Simulation summary

Compound  Symmetry  Case  Theory  Remark  Calculated VBM–CBM gap [eV]
orthorhombic C2N2Te3  Pnma  at 1 GPa  GW (G0W0@r2SCAN)  -  2.86
Ba4Hf3S10  I4/mmm  +3.6% shear strain between [100] and [001]  DFT-PBEsol  -  0.57
Ba2FePbN6  P4/mmm  -  DFT-HSE06  -  0.00
MgCu5S5Se  P3m1  -  HSE03  -  0.00
Ca2ScAgS4  P2/m  -  DFT-HSE06  -  1.38
tetragonal Nb3WFe2  P4/mmm  -  AM05  -  0.00
BiAsSe2Te  R-3m  on the lattice of BiSbSe2Te  mBEEF  -  0.68
rhombohedral HfSnPtSe6  R3  at 1 GPa  HSEsol  -  1.09
BeHg4Se5  I-4  -  DFT-HSE06  -  0.60
triclinic C18H12N4  P-1  at 1 GPa  HSE06+D3  -  2.21
CS2  R-3c  at 1 GPa  DFT (LDA)  -  2.17
rhombohedral YGe3O6H3  R3m  -  vdW-DF-cx  -  2.11
C5H6N2S4  P-1  at 6 GPa  DFT (LDA)  doubtful: the gap is so narrow that the bands may be crossed or inverted  0.10
monoclinic SbB3P3As  Cm  with the lattice vectors of AlB3P3As  vdW-DF-C09  -  0.00
Hf3Zr3Ru4Ir2  P4/mmm  -  DFT (LDA)  -  0.00
hexagonal Fe3SiTe2  P6_3/mmc  -  HSE03  -  0.00